Compound & Symmetry & System & Theory & DOS near EF (about ±0.4 eV) [states/eV per atom] \\
\hline
NiPdPt2Bi4 & P2/m & - & WC & 0.529 \\
monoclinic ordered PtNi₃Ge₁.₅Si₂.₅ & Pm & neutral vacancy on the Ni sublattice (site 5 of 6), 32-atom cell & DFT-r2SCAN & 0.300 \\